double perovskite Rb2NaInF6: calculated and measured properties

Lattice constant a
- expt.: 8.674 Å (cubic elpasolite)
- calculated, hybrid DFT (HSE06): 8.749 Å
- calculated, DFT (r2SCAN): 8.65 Å
- calculated, DFT-PBEsol: 8.678 Å